Calculated properties

r²SCAN+rVV10 with HSE06 band edges run on stibnite S3Sb2 in Pnma, hydrogen interstitial (H_i) finished: E(+/−) - E_VBM = 1.27 eV, E_CBM - E(+/−) = 0.56 eV
HSE06 run on C2PtRb2(10-10) surface in P-3m1, top layer Rb, then PtC2, from the bulk band edges (remark: The ionisation energy lies outside the usual range, so it may be wrong) finished: E_vac − E_CBM = 0.35 eV
r²SCAN with HSE06 band edges run on BeSiAsP in I212121, P on As's site, in the growth that favours it most finished: charge-state 0 formation energy (EF at the VB maximum) = -0.06 eV
r²SCAN with HSE06 band edges run on N3ScW in P2_1/m, magnesium substitutional on scandium (Mg_Sc) (remark: further charges may be stable) finished: N_unpaired (q = 0) = 1, N_unpaired (q = -1) = 0.00
r²SCAN run on Pd2ScZn2(110) surface in C2/m, top layer half a layer of Sc, then Zn finished: E_vac − EF = 3.15 eV
r²SCAN run on IrSi3Y(001) surface in I4mm, top layer Y, then Si finished: E_vac − EF = 2.77 eV
HSE06 run on Ca2GaAlO5 in Ima2, random alloy finished: calculated bandgap energy = 4.66 eV
HSE06 run on BaLu2O4 in Pnma, lutetium self-interstitial (Lu_i) finished: E(3+/2+) - E_VBM = 4.37 eV, E_CBM - E(3+/2+) = 0.35 eV
r²SCAN+rVV10 run on Bi3O2S3(116) surface in I4/mmm, top layer Bi2S, then Bi, from the bulk band edges finished: VBM depth below vacuum = 4.56 eV
r²SCAN run on O9RhSr3Ti2(0001) surface in P-3m1, top layer half a layer of Rh, then SrO3 finished: scalar surface stress ½ Tr f (positive if tensile) = -2.5 N/m
RPA+ on HSE06's orbitals run on hexagonal La2O3, interstitial nitrogen (N_i) diffusion, q=+3 (remark: this method missed its lab check) finished: migration energy within the (0 0 1) plane = 0.49 eV
r²SCAN with HSE06 band edges run on Cu2Rb2S4Ti in P4_2/mcm, nitrogen substitutional on sulfur (N_S), under the most favorable growth conditions for the defect finished: charge-state +1 formation energy (EF at the VB maximum) = 2.14 eV, charge-state 0 formation energy (EF at the VB maximum) = 2.50 eV, charge-state -1 formation energy (EF at the VB maximum) = 3.73 eV
HSE06 run on Gd2O3(110) surface in Ia-3, top layer GdO2, then O, from the bulk band edges finished: VBM depth below vacuum = 5.72 eV
r²SCAN+rVV10 run on CsCl-type CsI(100) surface in Pm-3m, top layer half a layer of Cs, then I, from the bulk band edges finished: VBM depth below vacuum = 3.71 eV [experimental value: CsI (Pm-3m): ionisation energy 6.4 eV (photoemission threshold)]
r²SCAN run on τ-MnAl in P4/mmm, dilute Ru solute (remark: it replaces Mn) finished: solution energy referenced to the solute chemical potential at saturation = 0.47 eV, ΔV = -0.4 Å³ per solute atom, solute magnetic moment = 0.5 Bohr magnetons
r²SCAN run on BaO5Se2(010) surface in P2_1/c, top layer O, then Ba finished: energy of filled surface states above the top of the valence band = 0.19 eV, scalar surface stress ½ Tr f (positive if tensile) = 0.1 N/m
r²SCAN run on B82-AlZr2(11-20) surface in P6_3/mmc, top layer AlZr2, then AlZr2 finished: surface energy per unit area = 1.79 J/m²
HSE06 run on alpha-quartz O2Si in P3_221, gallium-carbon pair (Ga_Si–C_Si) (remark: the host may rearrange around C_Si–Ga_Si(+1)) finished: complex binding energy (positive = bound) for Fermi level at the valence band maximum = 0.74 eV
r²SCAN+U run on 2H-CuFeO2 in P63/mmc, (10-10) surface, ending in CuO2 over 2 Fe finished: surface energy per unit area = 0.82 J/m²
r²SCAN run on monoclinic Ga2O3, germanium-chlorine pair (Ge_Ga–Cl_O) finished: complex binding energy (positive = bound) for Cl_O^+ + Ge_Ga^+ → (Cl_O–Ge_Ga)^2+ = -0.84 eV
r²SCAN with HSE06 band edges run on calcite-type CO3Zn, europium substitutional on zinc (Eu_Zn) finished: photoluminescence linewidth at 300 K for recombination of a valence-band hole with the defect in charge state 0 = 0.59 eV
r²SCAN+U run on SrV0.5Nb0.5O3 in Pm-3m, random alloy finished: mixing energy = -100.3 meV/atom, interaction parameter Ω = -2.007 eV per shared site, spin magnetisation per atom = 0.20 μB per atom, mass density = 5.52 g/cm3, deviation from Vegard's law, (V − V_Vegard)/V_Vegard = 2.0 %
r²SCAN run on AlCTi2 MAX phase, dilute boron substitutional on carbon (B_C) (remark: with a chemical potential of -2.12 eV for the replaced atom) finished: enthalpy of solution from the pure element = -0.63 eV
r²SCAN with HSE06 band edges run on BO3PSr3 in P6_3/mmc, boron vacancy (V_B), under the most favorable growth conditions for the defect (remark: further charges may be stable) finished: formation energy with the Fermi level at midgap = 6.64 eV
r²SCAN+rVV10 with HSE06 band edges run on Ag2Se3Sn in Imm2, antisite tin on the selenium sublattice (Sn_Se), 2b (0 0.5 0.27), allowed μi giving the lowest defect E_form finished: charge-state +1 formation energy (EF at the VB maximum) = 2.23 eV, charge-state 0 formation energy (EF at the VB maximum) = 1.84 eV, charge-state -1 formation energy (EF at the VB maximum) = 2.45 eV, charge-state -2 formation energy (EF at the VB maximum) = 2.93 eV
r²SCAN with HSE06 band edges run on Ag2ScInO4 in P-3m1, Sn on In's site, in equilibrium with the phases into which the crystal would decompose finished: charge-state +1 formation energy (EF at the VB maximum) = -0.90 eV, charge-state 0 formation energy (EF at the VB maximum) = 1.23 eV
r²SCAN with HSE06 band edges run on O3SeSr in P2_1/m, strontium self-interstitial (Sr_i), under the most favorable growth conditions for the defect (remark: further charges may be stable) finished: formation energy with the Fermi level at midgap = 3.80 eV
r²SCAN+rVV10 with HSE06 band edges run on BiGaTe in Cm, hydrogen interstitial (H_i) finished: ZPL energy for electron capture by the 0 charge state = 1.14 eV, relaxation energy for electron capture in charge state 0 = 1.22 eV
r²SCAN with HSE06 band edges run on Sr2Hf3O8 in C2/m, Sr vacancy, in the growth that favours it most finished: formation energy with the Fermi level at midgap = 1.52 eV
r²SCAN with HSE06 band edges run on Ag3PSe4 in Pmn2_1, fluorine substitutional on selenium (F_Se), on the 4b lattice site at 0.23, 0.64, 0.5 finished: E(+/−) - E_VBM = 1.27 eV, E_CBM - E(+/−) = 0.13 eV
HSE06 run on monoclinic HfO2, strontium-tin pair (Sr_Hf–Sn_Hf) (remark: the host may rearrange around Sn_Hf–Sr_Hf(0); the host may rearrange around Sr_Hf(0)) finished: complex binding energy (positive = bound) for neutral pair from neutral constituents = 0.43 eV
r²SCAN+rVV10 run on ordered SnSe0.5S0.5 in Pmc2_1 finished: layer height h from lowest to highest nucleus = 2.95 Å, interlayer spacing in the crystal = 5.67 Å, shortest interatomic distance between layers = 3.34 Å